Crystal & Space group & Case & Theory & Remark & Result \\
\hline
sapphire (Al$_{2}$O$_{3}$) & - & complex formed by a Hf-on-Al substitution and a Zr-on-Al substitution & PBE0 & some electrons of Hf_Al–Zr_Al(-3) may be the host's own; some electrons of Hf_Al(-2) may be the host's own & complex binding energy (positive = bound) for Hf$_{\mathrm{Al}}^{2-}$ + Zr$_{\mathrm{Al}}^{-}$ -> (Hf$_{\mathrm{Al}}$–Zr$_{\mathrm{Al}}$)$^{3-}$ 1.82 eV \\
Si$_{2}$N$_{2}$O & Cmc2$_{1}$ & complex formed by a N monovacancy and a Si monovacancy & r²SCAN & v_N–v_Si can rearrange into a lower defect; v_N can rearrange into a lower defect; a lower state of v_Si(+1) may be missing; v_Si can rearrange into a lower defect & complex binding energy (positive = bound) for V$_{\mathrm{N}}^{+}$ + V$_{\mathrm{Si}}^{+}$ -> (V$_{\mathrm{N}}$–V$_{\mathrm{Si}}$)$^{2+}$ 2.11 eV \\
wurtzite GaN & P63mc & Be on Ga's site next to a vacancy of Ga & r²SCAN & Be_Ga–v_Ga(0) can rearrange into a lower defect; Be_Ga–v_Ga can rearrange into a lower defect & complex binding energy (positive = bound) for Be$_{\mathrm{Ga}}^{-}$ + V$_{\mathrm{Ga}}^{+}$ -> (Be$_{\mathrm{Ga}}$–V$_{\mathrm{Ga}}$)$^{0}$ 0.56 eV \\
α-quartz SiO$_{2}$ & P3$_{2}$21 & complex formed by a B-on-Si substitution and a Zr-on-Si substitution & HSE & the host may rearrange around B_Si–Zr_Si(+1) & complex binding energy (positive = bound) for B$_{\mathrm{Si}}^{+}$ + Zr$_{\mathrm{Si}}^{0}$ -> (B$_{\mathrm{Si}}$–Zr$_{\mathrm{Si}}$)$^{+}$ 0.58 eV \\